Computed values

When Hg replacing B (HgB) in triclinic Ga3BAs4 [P1] (1 in 4) is calculated with r2SCAN, the calculated largest eigenvalue gap in the neighborhood of the Fermi level is 0.864 eV and the calculated HOMO-LUMO energy gap ΔEHL is 0.000 eV.
When a (11-20) slab of hexagonal ZnCaPH [P63mc] (9.9 Å film) is calculated with HISS, the calculated E_gap is 2.3 eV.
We ran r2SCAN on a (010) slab of monoclinic VLaOSe2 [C2/m] (5.8 Å film) and found that its surface formation energy is 1.0 J m⁻².
We ran PBEsol on a (11-20) slab of rhombohedral BiLuO2 [R-3m] (5.1 Å film) and found that its surface formation energy is 1.0 J m⁻².
We ran rVV10 on trigonal HfAg2Cl6 [P-31m] and found that its bulk modulus is 20 GPa.
When tetragonal Al5CuCo2Ru2 [P4/mmm] is calculated with HSE06 (remark: doubtful), the D(E) averaged from about 0.2 eV below to about 0.2 eV above EF is 0.187 states/eV per atom.
When a neutral vacancy on the Cu sublattice (VCu) in rhombohedral CuIrBa2 [R3m] (28-atom cell, from the pure elements) is calculated with PET-OMat-S (machine-learned potential), the E_f is 0.7 eV.
We ran evGW@r2SCAN on monoclinic Ga2In3As4Sb [Cm] and found that its calculated largest eigenvalue gap in the neighborhood of the Fermi level is 0.456 eV and its calculated HOMO-LUMO energy gap ΔEHL is 0.456 eV.
When a neutral Te vacancy (site 3 of 9) in Bi2Sb4Te9 [P3m1] (45-atom cell, from the pure elements) is calculated with LDA (remark: doubtful: it includes the strain energy of another functional's geometry), the E_f is 2.0 eV.
When a (11-20) slab of rhombohedral VHfCr2N4 [R3m] (6.0 Å film) is calculated with PBEsol, the magnetic moment per atom is 0.3 μB per atom.
We ran r2SCAN on Sc replacing Ti (ScTi) in tetragonal PtCo2Ti [P42/mmc] (1 in 8) (remark: doubtful: it includes the strain energy of another functional's geometry) and found that its ΔE_sub is 0.2 eV.
We ran HSE06 on Ga replacing Si (GaSi) in tetragonal HfCo2Si2 [I4/mmm] (1 in 10) and found that its D(E) averaged from about 0.4 eV below to about 0.4 eV above EF is 0.287 states/eV per atom.
We ran rVV10 on Cu replacing Zn (CuZn) (site 3 of 4) in orthorhombic Zn2MgO3 [Amm2] (1 in 8) and found that its ΔE_sub is 2.0 eV.
We ran HSE06 on Cu substituting for Mn in Na2MnTiS4 [P2/m] (1 in 4) and found that its net spin magnetisation per cell is 5.996 Bohr magnetons and its highest spin moment of any atom is 4.447 Bohr magnetons.
We ran HSE06 on the (110) surface of HfPdCu [P4/mmm] (4.7 Å film) and found that its calculated E_gap is 0.0 eV.
We ran r2SCAN-L on CdSn2O2Br2 [C2/m] and found that its electron effective mass is 0.46 m0.
When the (010) surface of Cd4ZnS3Se2 [Cm] (4.1 Å film) is calculated with r2SCAN, the electron affinity is 3.6 eV.
We ran HSE12s on orthorhombic ordered Ta0.75Nb0.25Au2 [Immm] and found that its atomic volume is 17 Å3/atom.
We ran PBEsol on a neutral vacancy on the Mo sublattice (VMo) (15-fold site) in orthorhombic Fe3Mo4 [Cmmm] (42-atom cell) (remark: doubtful) and found that its average displacement of first-nearest-neighbor atoms away from the defect site is -0.016 angstrom and its maximum host-atom displacement is 0.082 angstrom.
When tetragonal Rh4MgGe6 [I-42m] is calculated with PET-OMAD-S (machine-learned potential), the bulk modulus is 140 GPa.
When Ir replacing Mg (IrMg) in rhombohedral La2MgGeO6 [R-3] (1 in 4) is calculated with r2SCAN+D3(BJ)-ATM, the net spin magnetisation per cell is 1 Bohr magnetons and the highest spin moment of any atom is 0.633 Bohr magnetons.
When Zn replacing Ga (ZnGa) in niobium gallium carbide MAX phase [P63/mmc] (1 in 8) is calculated with r2SCAN, the D(E) averaged from about 0.4 eV below to about 0.4 eV above EF is 0.387 states/eV per atom.
When monoclinic CuNi2Te6 [C2/m] is calculated with HISS+SOC, the calculated E_gap is 0.0 eV.
When Hg substituting for In in InGa2AlP4 [Pm] (1 in 4) is calculated with PBEsol, the ΔE_sub is 1.3 eV.
We ran PBEsol on a (110) slab of cubic InCoRhSc [F-43m] (8.8 Å film) and found that its D(E) averaged from about 0.2 eV below to about 0.2 eV above EF is 0.726 states/eV per atom.
We ran MS0 on a (10-10) slab of hexagonal Al3MnY3Ge2 [P-62m] (11.9 Å film) (remark: not the ground state) and found that its magnetic moment per atom is 0.3 μB per atom.
When tetragonal GaHfSc2 [P4/mmm] is calculated with WC (remark: doubtful), the average electron speed at the Fermi level is 2.737 10⁵ m/s.
When tetragonal RhIrHf2As2 [P-4m2] is calculated with r2SCAN, the arithmetic mean of the Voigt and Reuss shear moduli is 64.12 GPa, the VRH Young's modulus is 171.2 GPa, the ΔE_mix vs. F-43m HfRhAs and F-43m HfIrAs is 0.649 meV atom⁻¹, the polycrystalline Poisson's ratio ν (Hill average) is 0.335, the longitudinal sound speed in the polycrystalline material is 4.649 km s⁻¹ and the vt (polycrystal) is 2.317 km s⁻¹.
We ran HSE06 on tetragonal CuAg4 [P4/mmm] and found that its calculated E_gap is 0.0 eV.
We ran N12-SX on a (100) slab of orthorhombic NiCdF4 [Cmmm] (10.4 Å film) and found that its magnetic moment per atom is 0.3 μB per atom.
We ran r2SCAN on a (11-20) slab of rhombohedral Hg2NaRbBr6 [R-3] (7.1 Å film) (remark: doubtful: it includes the strain energy of another functional's geometry) and found that its surface formation energy is 0.1 J m⁻².
When a (10-10) slab of hexagonal GaIn2Mg3Ca3 [P-62m] (13.7 Å film) is calculated with PBEsol (remark: doubtful), the D(E) averaged from about 0.2 eV below to about 0.2 eV above EF is 0.599 states/eV per atom.